DFT results

Calculations on a two-dimensional crystal of monoclinic CrMnSe4 (No. 10) (2 ML) with rVV10 yield a net magnetic moment of 0.86 μB/atom.

Calculations on tetragonal VMn2Al5 (No. 139) with DFT (r2SCAN) (remark: doubtful) yield a net magnetic moment of 0.55 μB/atom.

With DFT-PBEsol, we obtain for rhombohedral Co2Pt2Ni3(11-20) surface (No. 160) (3.9 Å slab) a net magnetic moment of 1.01 μB/atom.

With HSEsol, we obtain for orthorhombic BaSr2RhO5(100) surface (No. 71) (3.8 Å slab) a net magnetic moment of 0.11 μB/atom.

Calculations on rhombohedral Pd2NiAu(11-20) surface (No. 166) (5.5 Å slab) with r2SCAN+rVV10 yield a net magnetic moment of 0.38 μB/atom.

With DFT (r2SCAN), we obtain for tetragonal Co2Ni(001) surface (No. 141) (10.3 Å slab) a net magnetic moment of 1.46 μB/atom.

With r2SCAN+rVV10, we obtain for ScCo2 (P63/mmc) a net magnetic moment of 0.83 μB/atom.

Calculations on hexagonal Mn3Ge(10-11) surface (No. 194) (6.0 Å slab) with HISS yield a net magnetic moment of 2.88 μB/atom.

Calculations on tetragonal CaMnSb2(101) surface (No. 129) (4.0 Å slab) with DFT (r2SCAN) (remark: not the ground state) yield a net magnetic moment of 1.00 μB/atom.

With PBEsol+SOC, we obtain for orthorhombic MnFeGe (No. 59) a net magnetic moment of 1.66 μB/atom.

Calculations on a (100) film of Co3PtPd2 (about 11 Å thick (on the ordered crystal's own axes), with Ni for the outermost Pd) with DFT (r2SCAN) yield a net magnetic moment of 1.28 μB/atom.

With DFT (r2SCAN), we obtain for the (11-20) surface of Cr4InAlC2 (P-6m2) (4.3 Å film) a net magnetic moment of 0.66 μB/atom.

With DFT (r2SCAN), we obtain for monoclinic Pt2Ni8Ga (No. 12) a net magnetic moment of 0.49 μB/atom.

With DFT (r2SCAN), we obtain for rhombohedral Ti6WO12(11-20) surface (No. 148) (9.0 Å slab) a net magnetic moment of 0.21 μB/atom.

Calculations on tetragonal EuGa2Al2(100) surface (No. 139) (8.4 Å slab) with DFT-PBEsol yield a net magnetic moment of 1.42 μB/atom.

Calculations on tetragonal IrCo2Pt(100) surface (No. 129) (5.6 Å slab) with hybrid DFT (HSE06) (remark: doubtful: the result may owe much to the strain of another method's geometry) yield a net magnetic moment of 1.44 μB/atom.